DFT results

When the strontium copper phosphide SrCu4P2 (R-3m) is calculated with r2SCAN+rVV10, the net spin moment is 0.0 μ_B/atom.
We ran GGA-PBE on AlCrF5 (C2/c) and found that its net spin moment is 0.6 μ_B/atom.
When the barium nickel sulfide BaNiS2 (I212121) is calculated with r²SCAN, the net spin moment is 0.0 μ_B/atom.
When KSrNbTcO6 (F-43m) is calculated with r²SCAN, the net spin moment is 0.0 μ_B/atom.
We ran r2SCAN+U on Li2MnSiO4 (P1) and found that its net spin moment is 0.0 μ_B/atom.
When MnCoBe2 (Fm-3m) is calculated with r²SCAN, the net spin moment is 0.8 μ_B/atom.
We ran r2SCAN+U+rVV10 on the silver nickel chloride AgNiCl4 (P2/m) and found that its net spin moment is 0.0 μ_B/atom.
We ran r2SCAN+rVV10 on TlAs2O6 (P-31m) and found that its net spin moment is 0.0 μ_B/atom.
We ran r²SCAN on the lithium manganese nickel germanide Li10Mn8Ni9Ge9 (I-4m2) and found that its net spin moment is 0.9 μ_B/atom.
We ran GGA-PBE on YCr(BO3)2 (R-3) and found that its net spin moment is 0.0 μ_B/atom.
When the magnesium vanadium oxide MgVO3 (Cmcm) is calculated with r2SCAN+rVV10, the net spin moment is 0.0 μ_B/atom.
When SiO2 (I-42d) is calculated with GGA-PBE, the net spin moment is 0.0 μ_B/atom.
When the sodium platinum arsenide NaPt4As2 (P42/mnm) is calculated with r²SCAN, the net spin moment is 0.0 μ_B/atom.
When Fe4SiO5(PO4)F (C2) is calculated with r2SCAN+U, the net spin moment is 0.0 μ_B/atom.
When the calcium tin phosphide CaSnP2 (I-42d) is calculated with r²SCAN, the net spin moment is 0.0 μ_B/atom.
We ran r²SCAN on the lithium manganese tin selenide Li2MnSnSe4 (Pmn21) and found that its net spin moment is 0.0 μ_B/atom.
We ran r²SCAN on the cerium silicide CeSi2 (I41/amd) (remark: the magnetic order is undecided) and found that its net spin moment is 0.3 μ_B/atom.
We ran r²SCAN on ThMn12-type YFe12 (I4/mmm) and found that its net spin moment is 2.3 μ_B/atom.
When intermetallic K2CuBi (Cmcm) is calculated with HSEsol, the net spin moment is 0.0 μ_B/atom.
When PdSiO2F2 (Cmcm) is calculated with r2SCAN+rVV10, the net spin moment is 0.0 μ_B/atom.
When the barium zinc tin arsenide BaZnSnAs2 (P-3m1) is calculated with r²SCAN, the net spin moment is 0.0 μ_B/atom.
When the cobalt hydride Co8H3 (Pbam) is calculated with r²SCAN, the net spin moment is 1.2 μ_B/atom.
We ran GGA-PBEsol on Mo3S2Cl6 (Cm) and found that its net spin moment is 0.0 μ_B/atom.
When the radium lanthanum bismuth oxide Ra2LaBiO6 (C2/m) is calculated with r2SCANh, the net spin moment is 0.0 μ_B/atom.